DFT results

When hcp Au (P63/mmc, No. 194) (under uniaxial strain of -0.5% in the [11-20] direction) is calculated with LDA (remark: without LO-TO splitting), the highest phonon wavenumber at q = 0 (without LO–TO splitting) is 162 cm⁻¹. We ran SevenNet-l3i5+D3(BJ) (machine-learned potential) on rubidium strontium osmium oxide (Rb2SrOsO6) (Fm-3m, No. 225) and found that its volume is 16.5 Å3/atom. When titanium vanadium silicide (Ti2VSi6) (C222, No. 21) is calculated with PET-OMat-S (machine-learned potential), the bulk modulus B0 is 151 GPa. We ran GGA-PBEsol on Mg2TaN3 (C2/c) and found that its polycrystalline shear wave velocity is 3.445 km s⁻¹ and its elastic Debye temperature θD is 497.2 K. We ran PET-MAD-S 1.6 (machine-learned potential) on Hf2GaBi3 intermetallic (P-4m2, No. 115) ((001) in-plane biaxial strain of -3%) and found that its volume is 23.2 Å3/atom. We ran DD-RSH-CAM on Ba1 O1 Te1 Zn1 (P63mc, No. 186) and found that its calculated direct gap Eg,dir is 3.386 eV. We ran HSE on scandium zirconium nitride (ScZrN) (P3m1, No. 156) and found that its volume is 16.1 Å3/atom. When H1 I3 Rb4 (Pm-3m, No. 221) is calculated with PET-OMAD-S (machine-learned potential), the elastic Debye temperature θD is 126.1 K. We ran PBEsol+D3(BJ) on barium mercury cadmium arsenide (Ba3Hg2Cd2As4) (P-3m1, No. 164) (remark: doubtful: it includes the strain energy of another functional's geometry) and found that its formation energy is -0.67 eV per atom. When ordered GaTe0.75Se0.25 (P3m1, No. 156) (external pressure of 1.5 GPa) is calculated with M08-HX, the calculated band gap Eg is 3.02 eV. We ran AM05 on V3B4 (Immm) (+2% uniaxial strain along [100], other dimensions held) and found that its average DOS within approximately ±0.2 eV of the Fermi level is 0.418 states/eV per atom. When WCoPt intermetallic (Imm2, No. 44) is calculated with optB88-vdW, the average DOS within approximately ±0.2 eV of the Fermi level is 0.814 states/eV per atom and the average Fermi velocity is 3.905 10⁵ m/s.